Computed values

Compound  System  Functional  Remark  Change from the bulk in the spacing between cation layers 7 and 8 (counted from the face with the higher vacuum level) [%]
a free-standing (011) film of 8 cation layers cut from monoclinic (P21/c) Hf0.5Zr0.5O2  Hf and Zr in alternate planes, with 1 × (3 O replaced by 2 N) on each face per 38 Å² cell  r²SCAN+rVV10  not checked against measurements  -10.1